Simulation summary

Formula, Space group, System, Method, Remark, Result
Au3Sn, Pmmn, -, BLYP, -, density of states within about 0.2 eV of the Fermi level 0.236 states/eV per atom
americium(III) bromide, P6_3/m, -, DFT (PBEsol), doubtful, density of states within about 0.2 eV of the Fermi level 1.815 states/eV per atom; spin polarisation near the Fermi level 100 %
YbNiIn2, Cmcm, under uniaxial strain of -2% in the [010] direction, r2SCAN meta-GGA, -, "density of states within about 0.2 eV of the Fermi level 2.240 states/eV per atom; energy relative to the unstrained cell 1.760 meV/atom; uniaxial stress, positive in tension -1.557 GPa"
Y5CoHg4, P4/mmm, -, HSE03, -, density of states within about 0.2 eV of the Fermi level 0.562 states/eV per atom; spin polarisation near the Fermi level 0.29 %; largest spin moment on one atom 1.805 μB
Co3Cu3Sn2, Pmmm, under uniaxial strain of -2% in the [010] direction, DFT (PBEsol), -, "density of states within about 0.2 eV of the Fermi level 0.914 states/eV per atom; spin polarisation near the Fermi level -43.05 %; largest spin moment on one atom 0.698 μB; energy relative to the unstrained cell 1.420 meV/atom; uniaxial stress, positive in tension -1.948 GPa"
zeta′-Au5Sn, -, "[0001], [1-100] shear strain component = +1.5%", r2SCAN meta-GGA, -, density of states within about 0.2 eV of the Fermi level 0.267 states/eV per atom; shear stress 0.432 GPa
PdAu5Zn4, Cmmm, at the lattice parameters of PdAu5Cu4, DFT (PBEsol), -, density of states within about 0.2 eV of the Fermi level 0.291 states/eV per atom
PtNb2Se6, C2/m, "+1.6% biaxial strain in the (010) plane, other dimensions held", GFN1-xTB (tight binding), -, density of states within about 0.2 eV of the Fermi level 0.415 states/eV per atom